When Y2AlSe (No. 63) is calculated with r2SCAN, the shortest Al–Al distance is 2.67 Å and the nearest-neighbour Y–Se distance is 2.84 Å. We ran r2SCAN on Cu2MnGe (No. 123) and found that its shortest Cu–Cu distance is 2.61 Å and its nearest-neighbour Mn–Ge distance is 2.61 Å. We ran r2SCAN on CaAgO2 (Pmma) and found that its nearest-neighbour Ag–O distance is 2.11 Å and its nearest-neighbour Ca–O distance is 2.32 Å. We ran r2SCAN on Pt2InSb (No. 187) and found that its shortest Pt–Pt distance is 2.73 Å, its nearest-neighbour Pt–Sb distance is 2.75 Å and its nearest-neighbour Pt–In distance is 2.76 Å. When SrRh2Sb (No. 166) is calculated with r2SCAN, the nearest-neighbour Rh–Sb distance is 2.64 Å and the nearest-neighbour Sr–Rh distance is 3.10 Å. We ran r2SCAN on CaMgB12 (No. 123) and found that its shortest B–B distance is 1.65 Å, its nearest-neighbour Mg–B distance is 3.02 Å and its nearest-neighbour Ca–B distance is 3.03 Å. We ran r2SCAN on NiInZrSe3 (No. 63) and found that its nearest-neighbour Ni–Se distance is 2.38 Å, its nearest-neighbour Zr–Se distance is 2.71 Å and its nearest-neighbour In–Se distance is 3.16 Å. We ran r2SCAN on Nb2Co2InBi (I-42d) and found that its nearest-neighbour Nb–Co distance is 2.56 Å, its nearest-neighbour Co–Bi distance is 2.59 Å and its nearest-neighbour Co–In distance is 2.60 Å. We ran r²SCAN+U on Rb5Fe3O6 (I-42d) and found that its nearest-neighbour Fe–O distance is 1.84 Å and its nearest-neighbour Rb–O distance is 2.73 Å. We ran r²SCAN+U on Ca2Cu(PO4)2 (No. 12) and found that its nearest-neighbour P–O distance is 1.52 Å, its nearest-neighbour Cu–O distance is 1.93 Å and its nearest-neighbour Ca–O distance is 2.33 Å. We ran r2SCAN on La4O2Se3 (No. 12) and found that its nearest-neighbour La–O distance is 2.39 Å and its nearest-neighbour La–Se distance is 2.95 Å. We ran r²SCAN+rVV10 on FrTiTe2 (C2/c) and found that its nearest-neighbour Ti–Te distance is 2.67 Å and its nearest-neighbour Fr–Te distance is 3.98 Å. When YPtCuSn2 (No. 119) is calculated with r2SCAN, the nearest-neighbour Cu–Sn distance is 2.60 Å, the nearest-neighbour Pt–Sn distance is 2.60 Å and the nearest-neighbour Y–Sn distance is 3.39 Å. We ran r2SCAN on Si2N3H (No. 36) and found that its nearest-neighbour N–H distance is 1.02 Å and its nearest-neighbour Si–N distance is 1.72 Å. We ran r2SCAN on Ce9Ni26P12 (P-6m2) and found that its nearest-neighbour Ni–P distance is 2.15 Å, its shortest Ni–Ni distance is 2.38 Å, its nearest-neighbour Ce–Ni distance is 2.83 Å and its nearest-neighbour Ce–P distance is 2.94 Å. We ran r²SCAN+U+rVV10 on MnAl2I2Cl6 (No. 12) and found that its nearest-neighbour Al–Cl distance is 2.10 Å, its nearest-neighbour Al–I distance is 2.54 Å and its nearest-neighbour Mn–Cl distance is 2.55 Å. When Hf2PdAl8 (No. 123) is calculated with r2SCAN, the nearest-neighbour Pd–Al distance is 2.52 Å, the shortest Al–Al distance is 2.84 Å and the nearest-neighbour Hf–Al distance is 2.86 Å. When CaErAgTe3 (No. 11) is calculated with r²SCAN+rVV10, the nearest-neighbour Ag–Te distance is 2.78 Å, the nearest-neighbour Er–Te distance is 3.03 Å and the nearest-neighbour Ca–Te distance is 3.21 Å. We ran r2SCAN on CuMgPdF6 (No. 102) and found that its nearest-neighbour Cu–F distance is 1.93 Å, its nearest-neighbour Mg–F distance is 1.96 Å and its nearest-neighbour Pd–F distance is 2.11 Å. When Ti2Rh2Sn (No. 127) is calculated with r2SCAN, the nearest-neighbour Ti–Rh distance is 2.62 Å and the nearest-neighbour Rh–Sn distance is 2.88 Å. We ran r2SCAN on La3Co4 (No. 71) and found that its shortest Co–Co distance is 2.28 Å and its nearest-neighbour La–Co distance is 3.02 Å. We ran r²SCAN+rVV10 on C2H6MgO6 (No. 61) and found that its nearest-neighbour H–O distance is 0.97 Å, its nearest-neighbour H–C distance is 1.10 Å, its nearest-neighbour C–O distance is 1.26 Å and its nearest-neighbour Mg–O distance is 2.05 Å. When Fr4HgSb2 (No. 166) is calculated with r²SCAN+rVV10, the nearest-neighbour Hg–Sb distance is 2.66 Å, the nearest-neighbour Fr–Sb distance is 3.85 Å and the nearest-neighbour Fr–Hg distance is 3.98 Å. We ran r2SCAN on Sr2Ir4InGa3 (No. 115) and found that its nearest-neighbour Ir–Ga distance is 2.50 Å, its nearest-neighbour Ir–In distance is 2.62 Å and its nearest-neighbour Sr–Ir distance is 3.29 Å. We ran r²SCAN+rVV10 on UTe2Br6 (No. 2) and found that its nearest-neighbour U–Br distance is 2.64 Å and its shortest Te–Te distance is 2.71 Å. We ran r2SCAN on LaPdAl11 (No. 12) and found that its shortest Al–Al distance is 2.60 Å, its nearest-neighbour Pd–Al distance is 2.60 Å and its nearest-neighbour La–Al distance is 3.33 Å. We ran r2SCAN on HfZr3Al8 (No. 160) and found that its shortest Al–Al distance is 2.64 Å, its nearest-neighbour Hf–Al distance is 3.09 Å and its nearest-neighbour Zr–Al distance is 3.09 Å. When K6TcF12 (No. 2) is calculated with r2SCAN, the nearest-neighbour Tc–F distance is 1.86 Å, the shortest F–F distance is 1.96 Å and the nearest-neighbour K–F distance is 2.45 Å. We ran r2SCAN on PdPtB (No. 10) and found that its nearest-neighbour Pt–B distance is 2.11 Å and its nearest-neighbour Pd–B distance is 2.14 Å. We ran r2SCAN on La2Pt3Al5 (Cmc21) and found that its nearest-neighbour Pt–Al distance is 2.55 Å, its nearest-neighbour La–Pt distance is 2.88 Å and its nearest-neighbour La–Al distance is 3.09 Å. When Zr2As2TeSe (No. 44) is calculated with r2SCAN, the shortest As–As distance is 2.56 Å, the nearest-neighbour Zr–Se distance is 2.82 Å, the nearest-neighbour Zr–As distance is 2.84 Å and the nearest-neighbour Zr–Te distance is 2.88 Å. We ran r²SCAN+rVV10 on C5H6ClNO4S2 (No. 14) and found that its nearest-neighbour H–N distance is 1.03 Å, its nearest-neighbour C–H distance is 1.09 Å, its nearest-neighbour C–O distance is 1.19 Å, its nearest-neighbour C–S distance is 1.76 Å and its nearest-neighbour C–Cl distance is 1.78 Å.